Crystal & System & Theory & Remark & Result \\
\hline
amorphous SiO2 with 4.1 OH per nm² & reaction O-H* + LaCp3 → O-La(C5H5)2* + CpH (LaCp3 = tris(cyclopentadienyl)lanthanum) at a full inhibitor layer of (dimethylamino)trimethylsilane (bound by SiMe3(NMe2) + H* → SiC3H9* + C2H7N; 2.8 per nm²), 1.45 nm² cell & r2SCAN+rVV10 & not checked against measurements; one patch of a glass that a learned potential made; the slab has a lower form & overall reaction energy, separated reactants to separated products 0.67 eV \\
amorphous HfO2 with 6.7 OH per nm² & reaction O-H* + Hf(NMe2)4 → O-Hf(NMe2)3* + HNMe2 (Hf(NMe2)4 = tetrakis(dimethylamido)hafnium) at a full inhibitor layer of CF3C2H4SH (bound by CF3C2H4SH + OH* → C3H4SF3* + H2O; 3.3 per nm²), 1.19 nm² cell & optB88-vdW//r2SCAN+rVV10 & not checked against measurements; one patch of a glass that a learned potential made & ΔE, separated reactants → adsorbed products -0.69 eV \\
hydroxylated (0001) surface of wurtzite ZnO with 5.6 bridging OH groups per nm² & reaction [C4H9S]* + HfCl4 → Cl* + [C4H9S]HfCl3 at a full inhibitor layer of butanethiol (bound by BuSH + OH* → C4H9S* + H2O; 5.5 per nm²), less one molecule per cell,, in-plane cell area 1.44 nm² & ωB97M-V//r2SCAN+rVV10 & not checked against measurements; other bonds change too; the polar slab has an unscreened field & overall reaction energy, separated reactants to separated products 1.34 eV \\
bare Cu(111) & reaction HfCl4 → HfCl3* + Cl* at a full inhibitor layer of p-toluidine (bound by toluidine → C7H8N* + ½ H2; 4.0 per nm²), 1.48 nm² cell & r2SCAN+rVV10 & not checked against measurements; the inhibitors move aside, over an unknown barrier & ΔE, separated reactants → adsorbed products -0.14 eV \\